Calculated properties

| Compound | Case | Theory | Remark | Result |
|---|---|---|---|---|
| α-cristobalite SiO₂(101) with 4.9 single Si-OH groups per nm² | reaction O-SiMe2Cl* + O3 → O-SiMeCl(OOOMe)* (oxidant's insertion; following O-H* + SiMe2Cl2 → O-SiMe2Cl* + HCl; the grafted Si is bonded to one O of the surface), 1.63 nm² cell | ωB97M-V//r2SCAN+rVV10 | not checked against measurements; one determinant describes ozone poorly | activation barrier (from the adsorbed state) 1.27 eV; transition-state energy (relative to the separated reactants) 1.19 eV; reverse barrier 4.22 eV; overall barrier (largest rise from any state to a later one) 1.27 eV |
| Si(100)-(2×1), with one H on each dimer atom | reaction Si-H* + MnCp2 → Si-Mn(C5H5)* + CpH (ligand exchange on a hydrogen-ended surface), 1.18 nm² cell | rev-vdW-DF2//r2SCAN+rVV10 | not checked against measurements; a higher saddle may lie on the way; a spin crossing wasn't calculated; its electronic state is in doubt; the path was followed in a higher electronic state; the saddle covers only a later part of the step | activation barrier (from the adsorbed state) 1.00 eV; transition-state energy (relative to the separated reactants) -0.64 eV; overall barrier (largest rise from any state to a later one, desorption included) 1.75 eV |